Calculated properties

Crystal  Space group  Case  observed  Theory  Remark  Result
AgCuAl  Imm2  at 1.5 GPa  -  SCAN  -  density of states within about 0.2 eV of the Fermi energy 0.213 states/eV per atom; average v_F 11.44 10⁵ m/s
WTiS3Se  P3m1, no. 156  under an applied pressure of 4.5 GPa  -  rev-vdW-DF2  -  density of states within about 0.2 eV of the Fermi energy 0.286 states/eV per atom
ordered Ta0.5Nb0.5Co3  P4/mmm, no. 123  under uniaxial strain of -2% in the [100] direction  -  GGA-PBEsol  -  density of states within about 0.2 eV of the Fermi energy 0.995 states/eV per atom; E(ε) − E(0) 4.313 meV atom⁻¹; uniaxial stress σ (positive in tension) -5.703 GPa
PdNi3Si4  Pm, no. 6  under uniaxial strain of +3.6% in the [001] direction  -  TPSS  -  density of states within about 0.2 eV of the Fermi energy 0.325 states/eV per atom
HgSnGeO  R3m, no. 160  -  -  GGA-PBE  -  density of states within about 0.2 eV of the Fermi energy 0.167 states/eV per atom; average v_F 4.025 10⁵ m/s
RuNbO4  Cmmm, no. 65  under an applied pressure of 5 GPa  -  GGA-PBE  -  density of states within about 0.2 eV of the Fermi energy 0.688 states/eV per atom; spin polarization ratio near the Fermi energy -34.05 %; max. atomic spin moment m_s 0.457 μB
ordered YRe2Si0.5Ge0.5C  Amm2, no. 38  -  -  GGA-PBE  -  density of states within about 0.2 eV of the Fermi energy 0.458 states/eV per atom
MgCu2  Fd-3m  -2.25% biaxial strain in the (111) plane, other dimensions held  -  GGA-PBEsol  -  density of states within about 0.2 eV of the Fermi energy 0.403 states/eV per atom; mean biaxial stress (tension positive) -6.362 GPa
L21 Co2MnGa  -  -  ordered moment = 3 μB (L21, for Mn)  MS2  -  density of states within about 0.2 eV of the Fermi energy 0.432 states/eV per atom; average v_F 2.822 10⁵ m/s; spin polarization ratio near the Fermi energy 82.77 %; max. atomic spin moment m_s 2.526 μB
Pt2Ge  P63/mmc  at 6 GPa  -  LAK  -  density of states within about 0.2 eV of the Fermi energy 0.529 states/eV per atom
In2B3As5  Fmm2, no. 42  under an applied pressure of 0.5 GPa  -  LDA  doubtful  density of states within about 0.2 eV of the Fermi energy 0.114 states/eV per atom
HfZrTiN3  P3m1, no. 156  -  -  vdW-DF-C09  -  density of states within about 0.2 eV of the Fermi energy 0.331 states/eV per atom
AuCuPb4Sn4  C2  +2% biaxial strain in the (001) plane  -  GGA-PBE  -  density of states within about 0.2 eV of the Fermi energy 0.496 states/eV per atom; E(ε) − E(0) 4.371 meV atom⁻¹; mean biaxial stress (tension positive) 1.266 GPa
MnP-type nickel monosilicide  Pnma, no. 62  +1% biaxial strain parallel to (001)  -  r²SCAN  -  density of states within about 0.2 eV of the Fermi energy 0.236 states/eV per atom; E(ε) − E(0) 2.556 meV atom⁻¹; mean biaxial stress (tension positive) 3.295 GPa
GST-124  R-3m, no. 166  -2.25% strain along [1-100], no Poisson relaxation  -  LDA  -  density of states within about 0.2 eV of the Fermi energy 0.344 states/eV per atom; E(ε) − E(0) 4.154 meV atom⁻¹; uniaxial stress σ (positive in tension) -2.025 GPa
CaF2-type nickel disilicide  -  -  -  GGA-PBEsol  -  density of states within about 0.2 eV of the Fermi energy 0.295 states/eV per atom; average v_F 6.635 10⁵ m/s